[r²SCAN+rVV10] a single In adatom on 4H-SiC(0001), with one H on each top Si atom (remark: may depend on the cell and k-mesh): minimum adatom–H distance in the ground-state adsorption geometry = 2.51 Å, height h at the preferred adsorption site, above the top atom of the clean surface = 1.99 Å, Bader charge at the most stable site = 0.22 e, abs(ms) of the adatom from Hirshfeld partitioning, lowest-energy adsorption site = 0.63 Bohr magnetons